Simulation summary

We ran GGA-PBE on MgIrBe (Pnma) and found that its net magnetization is 0.00 μB per atom.